Calculations on BeZn2S2Se [P3m1] with DFT (PBEsol) yield a theoretical lowest direct bandgap of 1.940 eV. Calculations on KLiPdCl6 [P312] with r2SCAN+D3(BJ) yield a formation energy of -1.32 eV/atom. With PET-MAD-S 1.6 (machine-learned potential), we obtain for In4GaAs4Sb [R3m] a softest optical mode frequency at q = 0 (negative if unstable) of 30.30 1/cm. Calculations on RbNaMg2Sb2 [P4mm] with SG4 yield a VRH shear modulus G of 11.22 GPa, a modulus of elasticity (Hill average) of 28.02 GPa, an elastic constant C11 of 56.24 GPa, an elastic constant C12 of 6.45 GPa and an elastic constant C13 of 11.66 GPa. With Stillinger-Weber (force field), we obtain for Zn3SeTe2 [P3m1] a softest optical mode frequency at q = 0 (negative if unstable) of 54.82 1/cm. Calculations on TaNi [P4/mmm] with DFT (PBEsol) yield a bulk elastic modulus of 225 GPa. With DFT (PBEsol), we obtain for AcHgO6I [P312] (+3% equibiaxial strain in (0001)) a strain energy per atom of 17.24 meV/atom and an average in-plane stress (σ_xx + σ_yy)/2 (tensile > 0) of 5.887 GPa. Calculations on Al2PBi [Pmc21] with DFT (PBEsol) (remark: without LO-TO splitting) yield an ω_max(Γ) of 419 1/cm. Calculations on MgLaNi2Ge2 [P-3m1] with LAK yield a near-Fermi-level density of states (DOS, window half-width ≈ 0.2 eV) of 0.614 states/eV per atom. Calculations on ScHfSbO6 [P312] with HSE06+BSE yield a 589 nm refractive index with excitonic contributions included of 2.170. Calculations on Sr2CdO3 [Immm] with TM yield an atomic volume of 15.8 Å3/atom. With r2SCAN meta-GGA, we obtain for InAlN2 [R-3m] (+0.8% equibiaxial strain in (11-20)) a strain energy per atom of 1.868 meV/atom and an average in-plane stress (σ_xx + σ_yy)/2 (tensile > 0) of 3.845 GPa.